Relaxed structures from a DFT study of acetic acid adsorbed on bare GaP(110)

They can include metastable forms and reference structures, such as a clean host or a free molecule. Learned potentials proposed many of the starting structures, and made any amorphous part.

A slab (C2Ga30H4O2P30), relaxed in r2SCAN+rVV10 with the first 24 atoms held:
68
Lattice="11.5331 0 0 0 10.8735 0 0 0 29" pbc="T T F"
P 1.923 1.507 5
P 5.767 1.509 5
P 9.61 1.507 5
P 1.922 6.945 5.001
P 5.767 6.945 5
P 9.611 6.945 5.001
Ga 0 0.376 5.609
Ga 3.845 0.375 5.609
Ga 7.688 0.375 5.609
Ga 0 5.812 5.609
Ga 3.845 5.813 5.609
Ga 7.689 5.813 5.609
Ga 1.923 2.694 7.054
Ga 5.767 2.695 7.055
Ga 9.611 2.694 7.054
P 0 4.058 7.123
P 3.844 4.06 7.124
P 7.689 4.06 7.124
Ga 1.922 8.131 7.055
Ga 5.767 8.131 7.055
Ga 9.611 8.131 7.055
P 0 9.496 7.125
P 3.844 9.496 7.125
P 7.689 9.496 7.125
Ga 7.69 0.002 9.047
P 1.923 1.375 9.045
P 5.766 1.378 9.046
P 9.612 1.381 9.041
Ga 0.003 5.446 9.039
Ga 3.846 5.439 9.046
Ga 7.687 5.44 9.043
P 1.925 6.823 9.049
P 5.766 6.819 9.046
Ga 3.846 10.872 9.049
P 9.611 6.82 9.055
Ga 11.53 10.872 9.052
P 7.685 4.036 10.948
P 0.004 4.052 10.944
Ga 1.928 2.694 11.028
Ga 9.615 2.683 11.036
P 3.854 4.051 10.961
Ga 1.919 8.14 11.037
Ga 5.786 8.149 11.023
Ga 9.591 8.158 11.033
P 3.847 9.497 10.98
P 7.687 9.531 10.963
P 11.528 9.503 10.989
Ga 5.768 2.665 11.051
Ga 3.846 0.385 12.494
Ga 11.517 0.401 12.498
Ga 0.039 5.772 12.479
Ga 3.844 5.799 12.475
Ga 7.673 5.767 12.466
Ga 7.7 0.248 12.69
P 1.922 1.517 13.089
P 5.764 1.503 13.106
P 9.61 1.543 13.082
P 1.931 6.939 13.098
P 5.771 6.929 13.075
P 9.618 6.875 13.055
O 8.012 9.749 14.131
H 8.793 7.827 14.971
C 7.558 9.227 15.155
H 5.504 9.204 15.494
O 8.119 8.148 15.635
H 6.249 10.791 15.753
C 6.377 9.722 15.904
H 6.454 9.469 16.959

A slab (C2Ga30H4O2P30), relaxed in r2SCAN+rVV10 with the first 24 atoms held:
68
Lattice="11.5331 0 0 0 10.8735 0 0 0 29" pbc="T T F"
P 1.923 1.507 5
P 5.767 1.509 5
P 9.61 1.507 5
P 1.922 6.945 5.001
P 5.767 6.945 5
P 9.611 6.945 5.001
Ga 0 0.376 5.609
Ga 3.845 0.375 5.609
Ga 7.688 0.375 5.609
Ga 0 5.812 5.609
Ga 3.845 5.813 5.609
Ga 7.689 5.813 5.609
Ga 1.923 2.694 7.054
Ga 5.767 2.695 7.055
Ga 9.611 2.694 7.054
P 0 4.058 7.123
P 3.844 4.06 7.124
P 7.689 4.06 7.124
Ga 1.922 8.131 7.055
Ga 5.767 8.131 7.055
Ga 9.611 8.131 7.055
P 0 9.496 7.125
P 3.844 9.496 7.125
P 7.689 9.496 7.125
Ga 3.844 0.003 9.047
P 1.921 1.381 9.041
P 5.768 1.378 9.046
P 9.611 1.375 9.045
Ga 3.846 5.44 9.043
Ga 7.688 5.439 9.046
Ga 11.53 5.446 9.039
P 5.767 6.819 9.046
P 9.609 6.823 9.049
Ga 7.687 10.872 9.049
P 1.923 6.82 9.055
Ga 0.004 10.872 9.052
P 3.849 4.035 10.948
P 11.53 4.052 10.945
Ga 1.919 2.683 11.036
Ga 9.606 2.694 11.028
P 7.68 4.051 10.961
Ga 5.748 8.149 11.022
Ga 9.614 8.14 11.037
Ga 1.943 8.158 11.033
P 0.005 9.503 10.989
P 3.847 9.53 10.962
P 7.687 9.497 10.98
Ga 5.766 2.665 11.051
Ga 0.017 0.4 12.499
Ga 7.689 0.385 12.494
Ga 3.861 5.767 12.466
Ga 7.69 5.798 12.474
Ga 11.495 5.772 12.48
Ga 3.835 0.247 12.69
P 1.925 1.541 13.082
P 5.771 1.503 13.105
P 9.612 1.517 13.089
P 1.916 6.874 13.056
P 5.763 6.928 13.074
P 9.603 6.939 13.098
O 3.528 9.744 14.128
H 2.747 7.824 14.973
C 3.988 9.22 15.149
H 6.045 9.187 15.463
O 3.424 8.145 15.635
H 5.31 10.777 15.737
C 5.179 9.707 15.886
H 5.113 9.451 16.94

A slab (C2Ga30H4O2P30), relaxed in r2SCAN+rVV10 with the first 24 atoms held:
68
Lattice="11.5331 0 0 0 10.8735 0 0 0 29" pbc="T T F"
P 1.923 1.507 5
P 5.767 1.509 5
P 9.61 1.507 5
P 1.922 6.945 5.001
P 5.767 6.945 5
P 9.611 6.945 5.001
Ga 0 0.376 5.609
Ga 3.845 0.375 5.609
Ga 7.688 0.375 5.609
Ga 0 5.812 5.609
Ga 3.845 5.813 5.609
Ga 7.689 5.813 5.609
Ga 1.923 2.694 7.054
Ga 5.767 2.695 7.055
Ga 9.611 2.694 7.054
P 0 4.058 7.123
P 3.844 4.06 7.124
P 7.689 4.06 7.124
Ga 1.922 8.131 7.055
Ga 5.767 8.131 7.055
Ga 9.611 8.131 7.055
P 0 9.496 7.125
P 3.844 9.496 7.125
P 7.689 9.496 7.125
Ga 0 0.003 9.046
Ga 3.842 0.003 9.043
Ga 7.691 0.01 9.041
P 1.921 1.382 9.045
P 9.613 1.387 9.049
Ga 0.001 5.434 9.048
Ga 3.845 5.439 9.047
P 1.92 6.814 9.046
P 5.767 6.817 9.042
P 9.611 6.812 9.045
P 5.766 1.384 9.055
Ga 7.685 5.435 9.052
P 3.84 9.472 10.948
P 7.691 9.489 10.946
Ga 1.94 2.712 11.022
Ga 5.745 2.721 11.034
Ga 9.607 2.704 11.037
P 0.001 4.06 10.979
P 3.841 4.094 10.963
P 7.683 4.066 10.989
Ga 5.77 8.119 11.037
Ga 9.614 8.131 11.028
P 0.008 9.488 10.96
Ga 1.922 8.103 11.05
Ga 3.828 0.33 12.466
Ga 7.725 0.337 12.481
Ga 11.53 0.361 12.474
Ga -0.001 5.822 12.493
Ga 7.671 5.836 12.499
Ga 3.851 5.684 12.691
P 5.771 1.439 13.057
P 1.925 1.49 13.072
P 9.618 1.503 13.098
P 1.917 6.941 13.104
P 5.763 6.978 13.082
P 9.608 6.954 13.089
O 4.153 4.311 14.134
H 4.929 2.391 14.981
C 3.68 3.781 15.145
H 1.62 3.73 15.432
O 4.244 2.707 15.635
H 2.339 5.326 15.718
C 2.476 4.258 15.867
H 2.53 4 16.922

A slab (C2Ga30H4O2P30), relaxed in r2SCAN+rVV10 with the first 24 atoms held:
68
Lattice="11.5331 0 0 0 10.8735 0 0 0 29" pbc="T T F"
P 1.923 1.507 5
P 5.767 1.509 5
P 9.61 1.507 5
P 1.922 6.945 5.001
P 5.767 6.945 5
P 9.611 6.945 5.001
Ga 0 0.376 5.609
Ga 3.845 0.375 5.609
Ga 7.688 0.375 5.609
Ga 0 5.812 5.609
Ga 3.845 5.813 5.609
Ga 7.689 5.813 5.609
Ga 1.923 2.694 7.054
Ga 5.767 2.695 7.055
Ga 9.611 2.694 7.054
P 0 4.058 7.123
P 3.844 4.06 7.124
P 7.689 4.06 7.124
Ga 1.922 8.131 7.055
Ga 5.767 8.131 7.055
Ga 9.611 8.131 7.055
P 0 9.496 7.125
P 3.844 9.496 7.125
P 7.689 9.496 7.125
Ga 0.003 0 9.05
Ga 3.846 0.005 9.042
P 1.923 1.381 9.043
P 5.769 1.381 9.046
P 9.61 1.376 9.045
Ga 3.848 5.439 9.045
Ga 7.687 5.439 9.046
Ga 11.53 5.444 9.04
P 5.768 6.819 9.049
P 9.608 6.822 9.048
P 1.922 6.818 9.053
Ga 7.686 10.871 9.05
P 11.531 4.051 10.948
P 3.85 9.528 10.949
Ga 1.922 2.687 11.036
Ga 9.605 2.694 11.028
P 3.85 4.041 10.956
P 7.682 4.053 10.963
Ga 5.75 8.146 11.033
Ga 9.612 8.139 11.036
Ga 1.945 8.159 11.026
P 0.004 9.5 10.983
P 7.686 9.498 10.981
Ga 5.768 2.669 11.054
Ga 0.003 0.395 12.49
Ga 7.681 0.381 12.502
Ga 3.88 5.778 12.474
Ga 7.686 5.801 12.478
Ga 11.495 5.777 12.477
Ga 3.845 0.238 12.675
P 1.921 6.874 13.047
P 1.922 1.524 13.077
P 5.764 1.505 13.106
P 9.608 1.516 13.09
P 5.77 6.941 13.094
P 9.605 6.94 13.097
O 3.643 9.692 14.097
H 2.331 8.042 14.892
C 3.204 9.673 15.255
O 2.505 8.656 15.674
H 2.728 0.713 15.947
H 4.421 0.288 16.137
C 3.407 10.775 16.228
H 3.189 10.457 17.243
